DFT results

r2SCAN gives an In atom (neighbours O at 2.02, 2.08, 2.09, 2.11 and 2.20 Å; nearest metal In at 3.08 Å; 5.28 Å from the defect) at an O vacancy (charge +1; the missing O was bonded to 2 In and 2 Ga; nearest metals Ga at 1.8 Å, In at 2.5 Å, Ga at 2.6 Å, In at 2.8 Å and Ga at 3.4 Å) in amorphous In-Ga oxide (In:Ga = 2:1) (remark: not checked against measurements; a learned potential made the glass; it may ionize in a larger cell; this method's Ga and In couplings were 30 to 70% too small in two measured radicals; the isotropic part lacks core polarization; this form is never the stable one in HSE06) an isotropic hyperfine interaction with the indium-115 nucleus of 131 MHz, a ¹¹⁵In HFCC (smallest-magnitude principal component) of 126 MHz, a ¹¹⁵In hyperfine coupling tensor principal component (intermediate in magnitude) of 126 MHz and a ¹¹⁵In A-tensor principal value (largest by absolute value) of 140 MHz.

LAK on r²SCAN geometries gives an In atom (neighbours O at 2.11, 2.11, 2.13, 2.16, 2.30 and 2.33 Å; nearest metal Ga at 3.03 Å; 3.62 Å from the defect) at an O vacancy (charge +1; the missing O was bonded to 2 Ga and 1 Zn; nearest metals Zn at 1.8 Å, Ga at 1.8 Å, Ga at 2.3 Å, Zn at 3.5 Å and In at 3.6 Å) in amorphous multicomponent oxide with In, Ga and Zn cations in a mole ratio of 1:4:1 (remark: not checked against measurements; a learned potential made the glass; the isotropic part lacks core polarization; this form is never the stable one in HSE06) an isotropic hyperfine interaction with the indium-115 nucleus of 35.3 MHz, a ¹¹⁵In HFCC (smallest-magnitude principal component) of 34.6 MHz, a ¹¹⁵In hyperfine coupling tensor principal component (intermediate in magnitude) of 34.9 MHz and a ¹¹⁵In A-tensor principal value (largest by absolute value) of 36.5 MHz.

LAK on r²SCAN geometries predicts that an In atom (neighbours O at 2.10, 2.11, 2.12, 2.14 and 2.17 Å; nearest metal Ga at 3.13 Å; 4.79 Å from the defect) at an O vacancy (charge +1; the missing O was bonded to 2 Ga and 2 Zn; nearest metals Ga at 1.7 Å, Zn at 2.1 Å, Zn at 2.3 Å, Ga at 2.6 Å and Zn at 3.5 Å) in underdense amorphous InGaZnO4 of density 5.24 g/cm³ (remark: not checked against measurements; a learned potential made the glass; the structure isn't a minimum in HSE06; the isotropic part lacks core polarization; this form is never the stable one in HSE06) has an isotropic hyperfine interaction with the indium-115 nucleus of 135 MHz, a ¹¹⁵In HFCC (smallest-magnitude principal component) of 131 MHz, a ¹¹⁵In hyperfine coupling tensor principal component (intermediate in magnitude) of 131 MHz and a ¹¹⁵In A-tensor principal value (largest by absolute value) of 143 MHz.

r2SCAN predicts that an In atom (neighbours O at 2.05, 2.09, 2.12 and 2.17 Å; nearest metal Ga at 3.00 Å; 2.14 Å from the defect) with the most spin in its sphere at an O vacancy (charge +1; the missing O was bonded to 3 In and 1 Ga; nearest metals Ga at 2.1 Å, In at 2.1 Å, In at 2.3 Å, In at 2.5 Å and Ga at 3.3 Å) in a-InGaO (In:Ga = 1:1) (remark: not checked against measurements; a learned potential made the glass; this method's Ga and In couplings were 30 to 70% too small in two measured radicals; the isotropic part lacks core polarization; this form is never the stable one in HSE06) has an isotropic hyperfine interaction with the indium-115 nucleus of 2239 MHz, a ¹¹⁵In HFCC (smallest-magnitude principal component) of 2163 MHz, a ¹¹⁵In hyperfine coupling tensor principal component (intermediate in magnitude) of 2170 MHz and a ¹¹⁵In A-tensor principal value (largest by absolute value) of 2383 MHz.

HSE06 on r²SCAN geometries predicts that an In atom (neighbours O at 2.08, 2.10, 2.19, 2.23, 2.25 and 2.30 Å; nearest metal Ga at 3.02 Å; 5.0 Å from the defect) at an O vacancy (charge +1; the missing O was bonded to 1 Ga and 2 Zn; nearest metals Zn at 1.7 Å, Ga at 1.7 Å, Zn at 2.3 Å, Zn at 2.6 Å and Ga at 3.3 Å) in amorphous multicomponent oxide with In, Ga and Zn cations in a mole ratio of 1:3:6 (remark: not checked against measurements; a learned potential made the glass; this method's Ga and In couplings were 30 to 70% too small in two measured radicals; the isotropic part lacks core polarization; this form is never the stable one in HSE06) has an isotropic hyperfine interaction with the indium-115 nucleus of 25.0 MHz, a ¹¹⁵In HFCC (smallest-magnitude principal component) of 23.6 MHz, a ¹¹⁵In hyperfine coupling tensor principal component (intermediate in magnitude) of 23.9 MHz and a ¹¹⁵In A-tensor principal value (largest by absolute value) of 27.4 MHz.

HSE06 on r²SCAN geometries predicts that an In atom (neighbours O at 2.06, 2.15, 2.17, 2.19 and 2.29 Å; nearest metal Zn at 3.02 Å; 5.62 Å from the defect) at an O vacancy (charge +1; the missing O was bonded to 1 In and 3 Zn; nearest metals Zn at 1.7 Å, Zn at 2.3 Å, Zn at 2.4 Å, In at 2.6 Å and Zn at 3.3 Å) in a-InZnO (In:Zn = 1:5) (remark: not checked against measurements; a learned potential made the glass; this method's Ga and In couplings were 30 to 70% too small in two measured radicals; the isotropic part lacks core polarization; this form is never the stable one in HSE06) has an isotropic hyperfine interaction with the indium-115 nucleus of 90.0 MHz, a ¹¹⁵In HFCC (smallest-magnitude principal component) of 87.0 MHz, a ¹¹⁵In hyperfine coupling tensor principal component (intermediate in magnitude) of 87.0 MHz and a ¹¹⁵In A-tensor principal value (largest by absolute value) of 96.0 MHz.

r2SCAN gives an In atom (neighbours O at 2.05, 2.08, 2.08, 2.25 and 2.41 Å; nearest metal Zn at 2.85 Å; 5.02 Å from the defect) at an O vacancy holding one H (charge 0; as H on metal; the missing O was bonded to 2 In, 1 Ga and 1 Zn; nearest metals Zn at 1.9 Å, Ga at 2.0 Å, In at 2.1 Å, In at 2.2 Å and Ga at 3.7 Å) in amorphous multicomponent oxide with In, Ga and Zn cations in a mole ratio of 3:1:2 (remark: not checked against measurements; a learned potential made the glass; it may ionize in a larger cell; this method's Ga and In couplings were 30 to 70% too small in two measured radicals; the isotropic part lacks core polarization; this form is never the stable one in HSE06) an isotropic hyperfine interaction with the indium-115 nucleus of 126 MHz, a ¹¹⁵In HFCC (smallest-magnitude principal component) of 126 MHz, a ¹¹⁵In hyperfine coupling tensor principal component (intermediate in magnitude) of 126 MHz and a ¹¹⁵In A-tensor principal value (largest by absolute value) of 128 MHz.

r2SCAN predicts that an In atom (neighbours O at 2.03, 2.05, 2.06, 2.17 and 2.37 Å; nearest metal Zn at 3.23 Å; 3.92 Å from the defect) at an O vacancy (charge +1; the missing O was bonded to 1 In, 1 Ga and 2 Zn; nearest metals Zn at 2.2 Å, Ga at 2.3 Å, In at 2.5 Å, Zn at 2.7 Å and Zn at 2.9 Å) in amorphous In-Ga-Zn oxide (In:Ga:Zn = 1:1:2) (remark: not checked against measurements; a learned potential made the glass; this method's Ga and In couplings were 30 to 70% too small in two measured radicals; the isotropic part lacks core polarization; this form is never the stable one in HSE06) has an isotropic hyperfine interaction with the indium-115 nucleus of 73.5 MHz, a ¹¹⁵In HFCC (smallest-magnitude principal component) of 72.4 MHz, a ¹¹⁵In hyperfine coupling tensor principal component (intermediate in magnitude) of 72.9 MHz and a ¹¹⁵In A-tensor principal value (largest by absolute value) of 75.0 MHz.